First-principles data

Crystal & Symmetry & Method & Result \\
\hline
orthorhombic NiFeB2 & Pmc21 & DFT-r2SCAN & ρ 7.10 g/cm³; decomposition energy ΔEd (compound minus competing phases) 8 meV/atom; cohesive energy Ec 5.68 eV/atom; electronic DOS g(EF) 0.35 per eV per atom \\
ReAlGe & P4/nmm & DFT-r2SCAN & ρ 11.04 g/cm³; decomposition energy ΔEd (compound minus competing phases) 32 meV/atom; cohesive energy Ec 5.23 eV/atom \\
cubic Be4CuMg & F-43m & DFT-PBEsol & ρ 3.44 g/cm³; decomposition energy ΔEd (compound minus competing phases) 62 meV/atom; electronic DOS g(EF) 0.26 per eV per atom \\
orthorhombic IrGe & Pnma & DFT-r2SCAN & ρ 14.07 g/cm³; decomposition energy ΔEd (compound minus competing phases) -15 meV/atom; cohesive energy Ec 5.84 eV/atom; electronic DOS g(EF) 0.52 per eV per atom \\
tetragonal AlZnCuAgSe4 & I-4 & r2SCAN+rVV10 & ρ 5.30 g/cm³; decomposition energy ΔEd (compound minus competing phases) 49 meV/atom; cohesive energy Ec 3.50 eV/atom; electronic DOS g(EF) 0.82 per eV per atom \\
monoclinic FeMnKO4 & P21/m & r2SCAN+U & ρ 3.77 g/cm³; decomposition energy ΔEd (compound minus competing phases) 8 meV/atom \\
Cu6Zn6Al & Fmm2 & DFT-r2SCAN & ρ 8.02 g/cm³; decomposition energy ΔEd (compound minus competing phases) 20 meV/atom; cohesive energy Ec 2.89 eV/atom; electronic DOS g(EF) 0.16 per eV per atom \\
trigonal HgLa2O4 & P-3m1 & DFT-r2SCAN & ρ 6.86 g/cm³; decomposition energy ΔEd (compound minus competing phases) -76 meV/atom; cohesive energy Ec 5.63 eV/atom \\